Computed values

Task: estimate the r2SCAN+rVV10 result for tetragonal CoY₅Te₄ (space group I4/m, no. 87).
Answer: elastic constant (C16) 5.0 GPa

Q: What does r2SCAN+rVV10 give for monoclinic La₄AsP₂Te (space group P2/m, no. 10)?
A: The states at the Fermi level per eV per atom of its element (Te 5p) is 0.053.

Q: What does r²SCAN give for orthorhombic Pb₃Pt₃Eu₂La (space group Amm2, no. 38)?
A: The quadrupole coupling size (Eu) is 68.3 MHz and the highest NQR line (Eu) is 19.4 MHz.

Q: What does r2SCAN+rVV10 give for tetragonal SnLa₅Se₄ (space group I4/m, no. 87) (remark: metallic, and in good metals electrons carry most of the heat)?
A: The bulk over shear modulus is 1.88, the longitudinal sound speed is 4.29 km/s, the transverse sound speed is 2.39 km/s, the mean sound speed is 2.66 km/s, the Debye temperature is 256 K and the minimum lattice thermal conductivity is 0.53 W/(m K).

Q: What does r2SCAN+rVV10 give for K2Zr(C2O4)3·2H2O (space group C2/c)?
A: The hole mass (along c) is 16 m_e.

Q: What does r²SCAN give for cubic Ir₃Ru (space group Pm3̄m, no. 221)?
A: The energy of formation is 0.0 eV per atom.

Task: estimate the HSE result for orthorhombic YAsTe (space group Pnma, no. 62).
Answer: computed band gap 0.0 eV

Q: What does r²SCAN give for orthorhombic HfTe (space group Pnma, no. 62)?
A: The field gradient Vzz (Hf) is -6.23 ×10²¹ V/m², the field gradient's asymmetry (Hf) is 0.87, the quadrupole coupling size (Hf) is 508 MHz, the highest NQR line (Hf) is 100 MHz, the field gradient Vzz (Te) is 5.86 ×10²¹ V/m² and the field gradient's asymmetry (Te) is 0.61.

Q: What does r²SCAN give for Ca3Zn2Ge4 (space group C2/m)?
A: The states at the Fermi level is 0.17 per eV per atom.

Q: What does r²SCAN give for cubic Cu₂MgY (space group Fm3̄m, no. 225)?
A: The reflectance (450 nm) is 25 %, the reflectance (550 nm) is 55 %, the reflectance (633 nm) is 71 % and the reflectance (650 nm) is 72 %.

Q: What does r²SCAN give for rhombohedral GaCo₂Sr (space group R3̄m, no. 166)?
A: The quadrupole coupling size (Co) is 21.8 MHz, the highest NQR line (Co) is 4.67 MHz, the field gradient Vzz (Ga) is 14.6 ×10²¹ V/m², the field gradient's asymmetry (Ga) is 0.00, the quadrupole coupling size (Ga) is 60.5 MHz and the highest NQR line (Ga) is 30.3 MHz.

Q: What does r²SCAN give for monoclinic nickel antimony sulfide (space group P2₁/c, no. 14)?
A: The mean Bader charge (Ni) is 0.21 e, the mean Bader charge (Sb) is 0.52 e and the mean Bader charge (S) is -0.73 e.

Q: What does r²SCAN give for orthorhombic Au₂Ag₂Ca₅ (space group Cmce, no. 64)?
A: The plasma frequency is 3.11 eV, the rms Fermi velocity is 4.37 ×10⁵ m/s, the resistivity times mean free path is 23.8 ×10⁻¹⁶ Ω m², the lowest plasma frequency is 2.89 eV, the highest plasma frequency is 3.51 eV and the resistivity times mean free path along best axis is 19.2 ×10⁻¹⁶ Ω m².

Task: estimate the r2SCAN+rVV10 result for orthorhombic AgGe₂Te₃ (space group Immm, no. 71).
Answer: volume 25 Å³ per atom

Task: estimate the r²SCAN result for Y2FeIn8 (space group P4/mmm).
Answer: energy of formation -0.4 eV per atom

Q: What does r2SCAN+rVV10 give for tetragonal Sr₅OS₄ (space group I4, no. 79)?
A: The mean Bader basin volume (Sr) is 18.8 Å³, the mean Bader basin volume (O) is 22.0 Å³ and the mean Bader basin volume (S) is 34.4 Å³.